Computed values

crystal  symmetry  case  theory  remark  calculated band gap [eV]
HfW<sub>2</sub>N  No. 129  -  HSE06  -  0.00
C<sub>6</sub>H<sub>6</sub>S<sub>6</sub>  No. 14  under 6 GPa pressure  HISS  -  3.64
GaAlPSb  P3m1  +1.12% shear strain between [0001] and [11-20]  r2SCAN+D3(BJ)  -  0.00
YHfZr<sub>6</sub>Cu<sub>4</sub>  No. 107  -  HSE06  -  0.00
Nb<sub>2</sub>CoAl<sub>4</sub>  No. 8  treated as non-magnetic  HSE06  -  0.00
Cd<sub>5</sub>HgS<sub>3</sub>TeSe<sub>2</sub>  No. 8  -2.4% (001) biaxial strain  PBEsol  doubtful: the gap is so narrow that the bands may be crossed or inverted  0.07
Fe<sub>4</sub>MnCoPt<sub>4</sub>Ni<sub>2</sub>  No. 99  -  HSE12s  -  0.00
KTiF<sub>2</sub>Cl<sub>2</sub>  No. 123  -  PBEsol  -  0.00